DFT results

PBEsol gives Sc9Ni5Ge8 in Immm (r2SCAN-relaxed structure, a < b < c) an a-axis ρ₀λ figure of merit in the constant-mean-free-path approximation of 14.5 ×10⁻¹⁶ Ω m², a ρ₀λ product along b (constant mean free path approximation) of 34.9 ×10⁻¹⁶ Ω m², a ρλ along the c axis at constant λ of 58.2 ×10⁻¹⁶ Ω m² and a resistivity times electron mean free path (same λ for all states, from the directional mean of the conductivity) of 26.2 ×10⁻¹⁶ Ω m². HSE06 predicts that C15 Al2Ca (remark: not checked against measurements) has a product of bulk resistivity and electron mean free path, ρ₀λ, for constant mean free path of 11.4 ×10⁻¹⁶ Ω m². r2SCAN gives SrHgPb in P6_3mc (r2SCAN-optimized geometry) an a-axis ρ₀λ figure of merit in the constant-mean-free-path approximation of 82.7 ×10⁻¹⁶ Ω m², a ρλ along the c axis at constant λ of 99.4 ×10⁻¹⁶ Ω m² and a resistivity times electron mean free path (same λ for all states, from the directional mean of the conductivity) of 87.6 ×10⁻¹⁶ Ω m². RPBE predicts that alpha-YC2 (remark: not checked against measurements) has an a-axis ρ₀λ figure of merit in the constant-mean-free-path approximation of 12.7 ×10⁻¹⁶ Ω m², a ρλ along the c axis at constant λ of 8.26 ×10⁻¹⁶ Ω m² and a directionally averaged resistivity–mean free path product, constant-λ approximation of 10.8 ×10⁻¹⁶ Ω m². r²SCAN+SOC predicts that ZrP in Fm-3m (r2SCAN-optimized geometry) has a product of bulk resistivity and electron mean free path, ρ₀λ, for constant mean free path of 9.50 ×10⁻¹⁶ Ω m². r2SCAN predicts that TaRhSi in Pnma (after r2SCAN structural relaxation, unit cell with b < a < c) has an a-axis ρ₀λ figure of merit in the constant-mean-free-path approximation of 61.6 ×10⁻¹⁶ Ω m², a ρ₀λ product along b (constant mean free path approximation) of 43.0 ×10⁻¹⁶ Ω m², a ρλ along the c axis at constant λ of 57.4 ×10⁻¹⁶ Ω m² and a resistivity times electron mean free path (same λ for all states, from the directional mean of the conductivity) of 52.7 ×10⁻¹⁶ Ω m². LAK gives NbNiB2 in Pnma (r2SCAN structure, axes b < a < c) an a-axis ρ₀λ figure of merit in the constant-mean-free-path approximation of 15.2 ×10⁻¹⁶ Ω m², a ρ₀λ product along b (constant mean free path approximation) of 21.1 ×10⁻¹⁶ Ω m², a ρλ along the c axis at constant λ of 51.3 ×10⁻¹⁶ Ω m² and a resistivity times electron mean free path (same λ for all states, from the directional mean of the conductivity) of 22.6 ×10⁻¹⁶ Ω m². LAK predicts that B2 ScPd (remark: not checked against measurements) has a product of bulk resistivity and electron mean free path, ρ₀λ, for constant mean free path of 7.84 ×10⁻¹⁶ Ω m².